ordered Mg0.8Zn0.2O [R-3m], In substituting for Zn, substitution level 1/4 by DFT-LDA (remark: doubtful) -> total magnetization of the cell 0.000 Bohr magnetons, max. atomic spin moment m_s 0.000 Bohr magnetons
PbAs2O6 [P-31m] by MACE-MPA-0 (machine-learned potential) -> polycrystalline shear modulus in the Voigt-Reuss-Hill approximation 52.52 GPa, E_Hill 134.8 GPa, single-crystal elastic constant C11 236.1 GPa, single-crystal elastic constant C12 93.51 GPa, single-crystal elastic constant C13 48.00 GPa, single-crystal elastic constant C33 136.3 GPa
ordered RbCaAs0.5Sb0.5 [P4mm], neutral Rb self-interstitial, +1.5% biaxial strain in the (001) plane, 24-atom supercell by GGA-PBEsol (remark: doubtful) -> total magnetization of the cell 0.075 Bohr magnetons, max. atomic spin moment m_s 0.003 Bohr magnetons
NbWMo2S8 [Pmm2] by r2SCAN meta-GGA (remark: doubtful) -> DOS near E_F (about ±0.4 eV) 0.229 states/eV per atom
MgScSe2I [I-4m2], neutral I monovacancy, relative to the pure elements, supercell of 25 atoms by GGA-PBE (remark: doubtful: it includes the strain energy of another functional's geometry) -> energy of formation 2.73 eV
BiSbSeTe2 [R3m], isolated sheet, 2 layers thick by PBEsol+D3 (remark: doubtful) -> E_vac − E_CBM 4.69 eV
MgZnO2 [R-3m], under -3% of biaxial strain in the (0001) plane ({111} on the underlying cubic axes) by HSE06 hybrid DFT -> calculated max. energy gap near E_F 4.631 eV, calculated gap between the highest occupied and lowest unoccupied levels 4.631 eV [measured: Mg0.5Zn0.5O (alloy): band gap 4.5 eV (film, metastable solid solution)]
NaBiSSe(11-20) surface [R3m], 6.1-Å-thick slab by AM05 -> surface energy γ 0.64 J m⁻²
ZrNbCN(11-20) surface [P3m1], 4.7-Å-thick slab by GGA-PBE (remark: doubtful: it includes the strain energy of another functional's geometry) -> surface energy γ 3.03 J m⁻²
PtSSe [P3m1] by rev-vdW-DF2 (remark: doubtful: the average over energy may be far from the value at the Fermi level itself, and can even change the other way) -> DOS near E_F (about ±0.4 eV) 0.200 states/eV per atom
indium (In) [I4/mmm], (001) facet, 18.3-Å-thick slab by PW91 -> calculated bandgap energy 0.00 eV [measured: bulk In (I4/mmm): band gap 0 eV (a metal, no gap)]
W3Ge2Si4 [C2/m] by GGA-PBE -> E_f -0.18 eV/atom
Cu3In2AlO6 [C2/m] by r²SCAN+rVV10 (remark: doubtful) -> hole effective mass (harmonic mean over directions) 2.777 m0
CrMo3 [Fm-3m] by GGA-PBE -> DOS near E_F (about ±0.4 eV) 0.702 states/eV per atom, polycrystalline shear modulus in the Voigt-Reuss-Hill approximation 117.1 GPa, E_Hill 304.7 GPa, highest Γ-point phonon frequency of the simulation cell 236.3 cm^-1, unscreened plasma energy averaged over polarisation directions 5.834 eV, ρ_0λ averaged over transport directions 7.397 10⁻¹⁶ Ω m²
ZrGeSb(100) surface [P4/nmm], 9.5-Å-thick slab by GGA-PBEsol -> average nearest-neighbour interatomic distance 2.793 Å, extent of the slab's atomic coordinates along the surface normal 7.652 Å, min. internuclear distance 2.624 Å
Sc2PBr3 [P4/mmm], S substituting for P, substitution level 1/4 by GGA-PBE -> substitution energy -1.84 eV